Calculated properties

H-covered AlN(000-1) surface, neutral Sc atom on Al's site, H on three of every four top atoms, 1.00 nm² cell; r2SCAN+rVV10; mean length of the Sc atom's bonds to the host (in the second atomic layer) 2.06 Å; mean length of the Sc atom's bonds to the host (in the fourth atomic layer) 2.19 Å; mean length of the Sc atom's bonds to the host (in the sixth atomic layer) 2.05 Å